{"formula": "S2 Se1 Zr1", "case": "2D sheet", "xc": "r2SCAN meta-GGA", "remark": "doubtful", "electron affinity χ [eV]": 4.7}
{"formula": "(100)-oriented ordered Sn0.5Si0.5O2 surface", "sg": "P-42_1m", "case": "slab thickness = 4.5 Å", "xc": "HSE06+D3(BJ)-ATM", "electron affinity χ [eV]": 4.9}
{"formula": "(110)-oriented Co2CrSi Heusler alloy surface", "case": "slab thickness = 8.0 Å", "xc": "r2SCAN meta-GGA", "calculated electronic band gap [eV]": 0.0}
{"formula": "ordered LiTa0.5Nb0.5O3", "sg": "R3", "case": "Mo on the Nb site, 1 in every 4 substituted", "xc": "GGA-PBEsol", "a-axis lattice constant [Å]": 5.133, "length of lattice vector c [Å]": 13.77, "mean dopant–neighbour distance over the 6 closest atoms [Å]": 1.957, "change in cell volume per atom [%]": -0.386}
{"formula": "(100)-oriented Ge2 Ni1 Ti1 surface", "sg": "Pmn2_1", "case": "slab thickness = 7.7 Å", "xc": "optB88-vdW", "electronic DOS in a window of about ±0.2 eV centered on the Fermi energy [states/eV per atom]": 0.613}
{"formula": "Li2 Si3 Zn1", "sg": "Cm", "case": "As on the Si site (next to 3 Li and 4 Si), 1 in every 12 substituted", "xc": "GGA-PBE", "a-axis lattice constant [Å]": 7.108, "unit-cell edge length b [Å]": 4.102, "length of lattice vector c [Å]": 6.558, "mean dopant–neighbour distance over the 7 closest atoms [Å]": 2.697, "change in cell volume per atom [%]": 1.760}
{"formula": "C1 Ge1 Si1 Sn1", "sg": "R3m", "xc": "DFT-LDA", "electronic DOS in a window of about ±0.4 eV centered on the Fermi energy [states/eV per atom]": 0.054}
{"formula": "(10-10)-oriented Mo2 W1 surface", "sg": "P-3m1", "case": "slab thickness = 11.5 Å", "xc": "DFT-LDA", "E_surf [J/m^2]": 3.5}
{"formula": "O3-NaCoO2", "sg": "R-3m", "case": "(11-20) surface, 8.8 Å film", "xc": "revPBE", "remark": "doubtful: it includes the strain energy of another functional's geometry", "E_surf [J/m^2]": 1.4}
{"formula": "antimony", "sg": "Im-3m", "xc": "GGA-PBEsol", "a-axis lattice constant [Å]": 3.736, "volumetric mass density [g/cc]": 7.756, "mean NN distance [Å]": 3.235, "average distance d_avg from Sb to the 8 nearest atoms [Å]": 3.235, "experiment": "Sb (rhombohedral, R-3m): density 6.7 g/cm³ (293 K)"}
{"formula": "Ge1 Hf1 N8 Si4", "sg": "Pm", "xc": "MACE-MPA-0 (machine-learned potential)", "K0 [GPa]": 184}
{"formula": "zinc-blende SiGe", "sg": "F-43m", "case": "As substituting for Ge, 1 in 16", "xc": "HSE06 hybrid DFT", "remark": "doubtful", "net spin magnetic moment per cell [Bohr magnetons]": 0.000, "largest local spin magnetic moment μ_spin [Bohr magnetons]": 0.000}
{"formula": "1T-hafnium diselenide", "sg": "P-3m1", "case": "Cl on the Se site, 1 in every 18 substituted", "xc": "MACE-MPA-0+D3(BJ) (machine-learned potential)", "substitution energy [eV]": -1.0}
{"formula": "(11-20)-oriented ordered ZnS0.5Se0.5 surface", "sg": "P3m1", "case": "slab thickness = 3.9 Å", "xc": "HSE06@PBE", "calculated electronic band gap [eV]": 4.0}
{"formula": "SiC", "sg": "Imm2", "case": "N substituting for C, under +2.25% of biaxial strain in the (110) plane, 1 in 16", "xc": "GGA-PBE", "calculated maximum gap around the Fermi energy [eV]": 0.964, "calculated E_gap (HOMO-LUMO) [eV]": 0.000, "experiment": "undoped SiC (6H): band gap 3.02 eV (below 5 K)"}
{"formula": "cubic tungsten trioxide", "case": "N on the O site, 1 in every 24 substituted", "xc": "r2SCAN meta-GGA", "remark": "doubtful", "largest local spin magnetic moment μ_spin [Bohr magnetons]": 0.560}